[PBEsol ΔSCF on r²SCAN+rVV10 geometries] α-cristobalite SiO2(101) surface with 4.9 single silanol groups per nm², O atom (in C9H17N2O3Ti; bonded to C and O) of the adsorbed product of the step O-Ti(C5H5)(NMe2)2* + O3 → O-Ti(NMe2)2(C5H5O3)* (earlier: TiCp(NMe2)3 binds at O-H and loses NMe2 as HNMe2), adsorbed at an areal density of 0.61/nm² (remark: its lab check passed, but had no case like this; the product may have lower forms; less sure, as electrons probably drifted into a level that the hole pulls down): O 1s binding energy (referenced to the vacuum level of the adsorbate-free surface, calibrated to one measured line) = 539.18 eV, O 1s binding energy shift relative to the substrate peak = 1.23 eV
[HSE06 ΔSCF on r²SCAN+rVV10 geometries] hydroxylated (0001) slab of wurtzite ZnO (bridging OH: 5.6 nm⁻²), surface O atom (bonded to H and Zn, and to Zr of the adsorbate; donating an H bond to O; 0.6 Å above the adsorbate-free surface's top heavy atom) beside the adsorbed product of the step O-H* + ZrCp(NMe2)3 → O-Zr(C5H5)(NMe2)2* + HNMe2, adsorbed at an areal density of 0.92/nm² (remark: its lab check passed, but had no case like this; the slab has an unscreened polarization field; the slab's own field lowers the top's lines by roughly 0.2 eV against the substrate's; the product may have lower forms): O 1s binding energy (referenced to the vacuum level of the adsorbate-free surface, calibrated to one measured line) = 533.68 eV, O 1s binding energy shift relative to the substrate peak = 0.56 eV
[r²SCAN ΔSCF on r²SCAN+rVV10 geometries] pristine (0001) facet of α-phase Al2O3, O atom (bonded to C; one of 3 alike) of intact adsorbed dicobalt hexacarbonyl tert-butylacetylene, adsorbed at an areal density of 0.73/nm² (remark: its lab check passed, but had no case like this; a bond of the surface opens; less sure, as electrons probably drifted into a level that the hole pulls down): O 1s binding energy (referenced to the vacuum level of the adsorbate-free surface, calibrated to one measured line) = 539.49 eV, O 1s binding energy shift relative to the substrate peak = 4.15 eV, relaxation contribution to the O 1s chemical shift with respect to the substrate peak = -0.10 eV
[HSE06 ΔSCF on r²SCAN+rVV10 geometries] OH-terminated m-HfO2(-111) (terminal OH: 2.3 nm⁻², bridging OH: 2.3 nm⁻²), surface O atom (bonded to Hf, and to Mo of the adsorbate; accepting an H bond from O; 0.3 Å above the adsorbate-free surface's top heavy atom; one of 2 alike) beside the adsorbed product of the step O-H* + O-MoO2Cl* → (O)2MoO2* + HCl (earlier: MoO2Cl2 binds at O-H and loses Cl as HCl), adsorbed at an areal density of 0.76/nm² (remark: its lab check passed, but had no case like this; the product may have lower forms): O 1s binding energy (referenced to the vacuum level of the adsorbate-free surface, calibrated to one measured line) = 535.25 eV, O 1s binding energy shift relative to the substrate peak = 0.06 eV
[PBEsol ΔSCF on r²SCAN+rVV10 geometries] hydroxylated monoclinic ZrO2(-111) surface (4.5 bridging OH/nm²), surface O atom (bonded to 3 Zr, and to Al of the adsorbate; 0.9 Å below the adsorbate-free surface's top heavy atom) beside the adsorbed product of the step O-H* + AlMe2Cl → O-AlMeCl* + CH4, adsorbed at an areal density of 0.75/nm² (remark: its lab check passed, but had no case like this; the product may have lower forms): O 1s binding energy (referenced to the vacuum level of the adsorbate-free surface, calibrated to one measured line) = 535.05 eV, O 1s binding energy shift relative to the substrate peak = 0.22 eV